Computed values

- MgLu3O (Pm-3m, #221): DFT-PBEsol volume 20 Å³/atom